DFT results

wurtzite AlN alloyed with In and La at 16.7% and 16.7% of the cation sites, respectively (no applied stress, one SQS realization with cell contents Al32In8La8N48) was studied in DFT-r2SCAN (remark: the same calculation in r2SCAN+rVV10 missed its lab check), where its electromechanical coupling kt² equals 3.9 %.
Within DFT-HSE06, Hf on Si's site next to interstitial O in β-Si3N4 (P63/m) (in its lowest form at each charge) (remark: not checked against measurements) is found to have a lowest principal value of the elastic dipole (positive if it expands the crystal) (charge -2, Fermi level at the valence band top) of 12.9 eV, a middle principal value of the elastic dipole (positive if it expands the crystal) (charge -2, Fermi level at the valence band top) of 26.5 eV and a highest principal value of the elastic dipole (positive if it expands the crystal) (charge -2, Fermi level at the valence band top) of 31.9 eV.
the reaction Si3H8* → SiH3SiH2* + SiH3* on Ni/Si-terminated NiSi(111) precovered with 6.9 Cl per nm² (1.16 nm² cell) was studied in harmonic transition-state theory on rev-vdW-DF2 (remark: this method missed its lab check on clean surfaces' barriers; an adsorbed state may be short-lived), where its log10 of the forward rate constant in s⁻¹ (200 °C) equals -8.8, its log10 of the forward rate constant in s⁻¹ (300 °C) equals -5.3 and its log10 of the forward rate constant in s⁻¹ (400 °C) equals -2.8.
Within HSE06 at r²SCAN's lattice, the hydrogen-aluminum pair (H_i–Al_La) in hexagonal lanthanum(III) oxide (P-3m1, #164) (net charge +1, C1 with pseudo-Cs symmetry) is found to have a bond length H-O (at the defect) of 0.969 Å, a distance H···O (to the nearest acceptor that the defect's H faces) of 2.201 Å and a mean distance from Al to 4 O neighbours (for the defect's Al) of 1.793 Å.